First-principles data

With HSE06 hybrid DFT, we obtain for a (100) slab of Ti1 Y8 (~10 Å thick ({110} of the parent cubic lattice)) a theoretical E_gap of 0.00 eV.
With r2SCAN meta-GGA, we obtain for the (110) surface of IrCoPtAl (space group P4mm) (5.9 Å film) a theoretical E_gap of 0.00 eV.
With HSE06 hybrid DFT, we obtain for Al2 Mo3 W3 (space group Pmm2) a theoretical E_gap of 0.00 eV.
Calculations on Mo5 Se8 Te2 (space group Cm) with HSE06 hybrid DFT yield a theoretical E_gap of 1.32 eV.
Calculations on a (001) slab of In2 Ni2 Sr1 (~10 Å thick, indexed on the ordered crystal's axes) with HSE06 hybrid DFT yield a theoretical E_gap of 0.00 eV.
Calculations on a (100) slab of Ag1 Hf1 Nb1 (approximately 8 Å thick) with HSE06 hybrid DFT yield a theoretical E_gap of 0.00 eV.
Calculations on the (110) facet of Ag1 In1 Zr2 (space group P4/mmm) (8.8 Å slab) with HISS yield a theoretical E_gap of 0.00 eV.
With HSE06 hybrid DFT, we obtain for the (11-20) facet of Hf2 N4 Nb1 Zr1 (space group P-6m2) (4.6 Å slab) a theoretical E_gap of 0.00 eV.
With DFT-LDA, we obtain for the (11-20) facet of Bi1 Br6 Hg1 Rb1 (space group P312) (11.0 Å slab) a theoretical E_gap of 2.74 eV.
Calculations on Zr4AuIn3 (space group P4/mmm) with vdW-DF3-opt1 yield a theoretical E_gap of 0.00 eV.
With HSE06 hybrid DFT, we obtain for Ba1 O6 Os1 Pb1 (space group C2) a theoretical E_gap of 0.95 eV.
Calculations on the (0001) facet of Al4 Co3 (space group R-3m) (6.4 Å slab) with HSE06 hybrid DFT yield a theoretical E_gap of 0.00 eV.
With rev-vdW-DF2, we obtain for a (001) slab of Nb11 Ta1 (approx. thickness 15 Å, W instead of the outermost Nb) a theoretical E_gap of 0.00 eV.
Calculations on a (110) slab of Ag3 Pt2 (approx. thickness: 9 Å, orientation: {210} (parent cubic basis), substitution: Li for outermost Ag) with HSE06 hybrid DFT yield a theoretical E_gap of 0.00 eV.
With r2SCAN meta-GGA, we obtain for the (010) surface of B4NP2As (space group Cm) (4.6 Å film) a theoretical E_gap of 0.25 eV.
Calculations on the (10-10) surface of PtAgBi2 (space group P-3m1) (7.7 Å film) with HSE06 hybrid DFT yield a theoretical E_gap of 0.00 eV.
Calculations on an atomically thin sheet of Bi2 Sb4 Se4 Te5 (space group Cm) (2 monolayers) with HSE06+D3(BJ) yield a theoretical E_gap of 0.51 eV.
Calculations on Hf3 Pt6 Ti1 (space group Amm2) with GGA-PBEsol yield a theoretical E_gap of 0.00 eV.
Calculations on the (110) facet of Ba2 Zn1 (space group I4/mmm) (14.3 Å slab) with HSE06 hybrid DFT yield a theoretical E_gap of 0.00 eV.
With GGA-PBEsol, we obtain for the (010) surface of CdZn4S2Te3 (space group Cm) (8.3 Å film) a theoretical E_gap of 1.92 eV.
Calculations on Mg2 Mo1 Se8 W1 (space group P2) with BLYP yield a theoretical E_gap of 0.00 eV.
Calculations on Ag2SiTe3 (space group Cmc21) with HSE06 hybrid DFT yield a theoretical E_gap of 1.32 eV.
With HSE12, we obtain for the (010) facet of Cd1 Mg1 S2 (space group Pna2_1) (8.1 Å slab) a theoretical E_gap of 3.97 eV.
With DFT-LDA, we obtain for Hg1 Se1 (space group C2) a theoretical E_gap of 0.49 eV. Measurements on Hg1 Se1 (F-43m) find a band gap of 0.0 eV (zero-gap material).